monoclinic HfO₂, W_Hf–C_O | HSE06 (remark: some electrons of C_O–W_Hf(-4) may be the host's own; C_O–W_Hf can rearrange into a lower defect; shallow levels aren't counted) | lowest stable charge -4 e